DFT results

Cl6 Ge1 Sc1 Tl1 (P312) | LDA (remark: doubtful) | conduction-band effective mass 2.67 m_0
ZrTiPt2Si2 (zirconium titanium platinum silicide) (P-4m2) | r2SCAN+D3(BJ) | conduction-band effective mass 0.54 m_0
Cd3 Mg1 S2 Se2 (Pm) | HSE06 | conduction-band effective mass 0.17 m_0
Ag1 Ge1 P1 (R3m) | SOGGA (remark: doubtful: the gap is so narrow that the bands may be inverted) | conduction-band effective mass 0.15 m_0
Cs3Au2Br (cesium gold bromide) (Immm) | LDA | conduction-band effective mass 0.45 m_0
AlGa3Se4 (aluminum gallium selenide) (C2) | HSE06 | conduction-band effective mass 0.24 m_0
S2 Se4 Sn1 Zr2 (P3m1) | r2SCAN+D3(BJ) | conduction-band effective mass 0.47 m_0
Be1 Cu2 S2 Se2 Sn1 (C2) | r²SCAN | conduction-band effective mass 0.15 m_0
Cs2PoBr2Cl4 (I4/mmm) | LDA | conduction-band effective mass 0.54 m_0
BaSrAg2Sb2 (P-3m1) | TASK | conduction-band effective mass 0.29 m_0
BaSrLa2I10 (barium strontium lanthanum iodide) (C2) | AM05 (remark: doubtful) | conduction-band effective mass 1.27 m_0
Hf3Zr2SSe9 (P3m1) | vdW-DF2 | conduction-band effective mass 0.66 m_0
CsBaBr3 (R-3c) | TASK | conduction-band effective mass 0.88 m_0
Ba4S3O (C2/m) | r2SCAN+rVV10 | conduction-band effective mass 0.58 m_0
Li2HfCl6 (R-3) | LDA (remark: doubtful) | conduction-band effective mass 2.47 m_0
Al1 As1 B2 P2 (I-4m2) | PBEsol (remark: doubtful) | conduction-band effective mass 0.38 m_0